DFT results

Compound & Space group & System & experiment & Functional & Remark & Result \\
\hline
orthorhombic FeSnPb & #46 & AFM, alternating (001) planes & - & DFT-r2SCAN & - & density of states within about 0.4 eV of the Fermi energy 0.456 states/eV per atom; maximum local spin moment 2.776 μ_B; total energy with respect to the ferromagnetically initialised solution 12.65 meV per Fe atom \\
monoclinic NpSi$_2$ & #15 & (001)-plane biaxial strain: +4.5%, cell clamped out of plane & - & DFT (LDA) & - & density of states within about 0.4 eV of the Fermi energy 2.113 states/eV per atom \\
tetragonal ordered SrMgSi$_{0.5}$Ge$_{0.5}$ & #99 & - & - & vdW-DF-cx & - & density of states within about 0.4 eV of the Fermi energy 0.158 states/eV per atom \\
orthorhombic CdSnAs$_2$ & #38 & - & - & DFT-PBEsol & - & density of states within about 0.4 eV of the Fermi energy 0.206 states/eV per atom \\
tetragonal CrGaBr$_2$F & #123 & FM state & - & TASK & - & density of states within about 0.4 eV of the Fermi energy 0.141 states/eV per atom; spin polarization ratio near the Fermi energy 99.96 %; maximum local spin moment 3.888 μ_B \\
monoclinic PdPtB & #8 & - & - & vdW-DF-cx & - & density of states within about 0.4 eV of the Fermi energy 0.270 states/eV per atom \\
CoAg & R-3m & spins alternating (0001) planes & - & DFT-PBEsol & - & density of states within about 0.4 eV of the Fermi energy 1.210 states/eV per atom; maximum local spin moment 1.736 μ_B; total energy with respect to the ferromagnetically initialised solution 31.63 meV per Co atom \\
L10 MnGa & #123 & +1% axial strain in the [110] direction & - & DFT-PBEsol & not the ground state & density of states within about 0.4 eV of the Fermi energy 1.295 states/eV per atom; maximum local spin moment 2.172 μ_B; energy difference ΔE with respect to the unstrained lattice -4.975 meV atom⁻¹; uniaxial stress σ (positive in tension) -1.527 GPa \\
rhombohedral Zn$_2$SbTi$_3$O$_8$ & #166 & - & - & rev-vdW-DF2 & - & density of states within about 0.4 eV of the Fermi energy 0.366 states/eV per atom \\
tetragonal Y$_4$RuNi$_3$ & #139 & ordered I4/mmm structure with 42% unlike-atom pairs & - & DFT-r2SCAN & - & density of states within about 0.4 eV of the Fermi energy 0.601 states/eV per atom; ΔE vs. P4/mmm order 10.47 meV atom⁻¹ \\
orthorhombic Ba$_4$TeSI$_2$ & #74 & - & - & DFT-r2SCAN & - & density of states within about 0.4 eV of the Fermi energy 0.449 states/eV per atom; ΔE vs. P2/m order 4.424 meV atom⁻¹ \\
orthorhombic InSb & #63 & +0.5% isotropic strain within the (010) plane & - & DFT-PBEsol & - & density of states within about 0.4 eV of the Fermi energy 0.382 states/eV per atom; energy difference ΔE with respect to the unstrained lattice 0.409 meV atom⁻¹; avg. in-plane stress (+ = tension) 0.506 GPa \\
trigonal ordered CoSe$_{0.5}$S$_{0.5}$ & #164 & - & - & DFT-HSE06 & - & density of states within about 0.4 eV of the Fermi energy 0.395 states/eV per atom \\
orthorhombic V$_2$Ni$_5$Pd$_5$ & #47 & in the unit cell of Nb$_2$Ni$_5$Pd$_5$ & - & DFT-PBEsol & - & density of states within about 0.4 eV of the Fermi energy 1.193 states/eV per atom; maximum local spin moment 0.004 μ_B \\
monoclinic MgCo$_2$AsP & #8 & - & - & r²SCAN+rVV10 & - & density of states within about 0.4 eV of the Fermi energy 0.517 states/eV per atom \\
trigonal Ti$_2$CN & #156 & - & - & DFT-PBEsol & - & density of states within about 0.4 eV of the Fermi energy 0.366 states/eV per atom; energy relative to the P$\bar{3}$m1 ordering with 33% unlike pairs 7.731 meV atom⁻¹ \\
AlB2-type WB2 & P6/mmm & - & - & DFT-r2SCAN & - & density of states within about 0.4 eV of the Fermi energy 0.421 states/eV per atom \\
orthorhombic ordered Y$_3$Au$_2$Al$_{0.5}$Ga$_{0.5}$ & #65 & - & - & DFT-HSE06 & - & density of states within about 0.4 eV of the Fermi energy 0.422 states/eV per atom \\
monoclinic AuCu$_5$Sn$_6$ & #12 & +6.75% shear deformation between [001] and [010] & - & optB88-vdW & - & density of states within about 0.4 eV of the Fermi energy 0.353 states/eV per atom \\
triclinic CuWO$_4$ & - & (001)-plane biaxial strain: +2.4%, cell clamped out of plane & - & DFT-PBEsol & - & density of states within about 0.4 eV of the Fermi energy 0.414 states/eV per atom; energy difference ΔE with respect to the unstrained lattice 11.83 meV atom⁻¹; avg. in-plane stress (+ = tension) 7.225 GPa \\
tetragonal Fe$_6$CoPd$_2$Ni$_3$ & #99 & - & - & vdW-DF2 & - & density of states within about 0.4 eV of the Fermi energy 0.997 states/eV per atom; spin polarization ratio near the Fermi energy -36.31 %; maximum local spin moment 2.692 μ_B \\
orthorhombic TaRuAl & #38 & - & - & DFT-r2SCAN & - & density of states within about 0.4 eV of the Fermi energy 0.778 states/eV per atom \\
orthorhombic HfRh & #51 & in the unit cell of NbRh & - & DFT-PBEsol & - & density of states within about 0.4 eV of the Fermi energy 0.674 states/eV per atom \\
Zr4HfAlN6 & C2/m & - & - & HISS & - & density of states within about 0.4 eV of the Fermi energy 0.195 states/eV per atom \\
trigonal Ti$_9$Hg$_3$CN$_2$ & #164 & in the unit cell of Ti$_9$Zn$_3$CN$_2$ & - & DFT-HSE06 & - & density of states within about 0.4 eV of the Fermi energy 0.553 states/eV per atom \\
HfZr2Ni4Ge4 & Immm & - & - & vdW-DF2 & - & density of states within about 0.4 eV of the Fermi energy 0.445 states/eV per atom \\
triclinic Ir$_4$Pt$_6$Ni$_2$CuAu$_3$ & #1 & at 6 GPa & - & DFT (LDA) & - & density of states within about 0.4 eV of the Fermi energy 1.158 states/eV per atom \\
tetragonal CoAg$_6$Al & #123 & +2.25% isotropic strain within the (001) plane & - & TM & - & density of states within about 0.4 eV of the Fermi energy 0.398 states/eV per atom; maximum local spin moment 1.854 μ_B \\
fcc Zr & - & - & Zr (P63/mmc): shear modulus 36.8 GPa; Zr (hcp, P63/mmc): Young's modulus 96 GPa, Poisson's ratio 0.33 (polycrystal, 97.6% purity, textured); Zr (hexagonal, P63/mmc): longitudinal speed of sound 4.65 km/s (298 K), transverse speed of sound 2250 m/s (298 K) & DFT-PBEsol & - & density of states within about 0.4 eV of the Fermi energy 1.421 states/eV per atom; Hill-averaged shear modulus G$_H$ 31.72 GPa; isotropic Young's modulus in the Voigt–Reuss–Hill (VRH) scheme 85.70 GPa; Poisson's ratio from the Hill-averaged bulk and shear moduli 0.351; longitudinal sound velocity v$_l$ (polycrystalline) 4.504 km s⁻¹; transverse elastic wave velocity in the polycrystal 2.159 km s⁻¹ \\
orthorhombic Ti$_2$NbCo$_4$Ge$_4$ & #71 & -0.75% isotropic strain within the (010) plane & - & DFT-PBEsol & - & density of states within about 0.4 eV of the Fermi energy 0.737 states/eV per atom; energy difference ΔE with respect to the unstrained lattice 1.670 meV atom⁻¹; avg. in-plane stress (+ = tension) -2.696 GPa \\
VRu2Ga & P4/mmm & - & - & DFT-r2SCAN & - & density of states within about 0.4 eV of the Fermi energy 0.466 states/eV per atom; ΔE vs. Fm$\bar{3}$m order 64.37 meV atom⁻¹ \\
monoclinic Sc$_6$TeSe$_4$ & #12 & - & - & BEEF-vdW & - & density of states within about 0.4 eV of the Fermi energy 0.702 states/eV per atom \\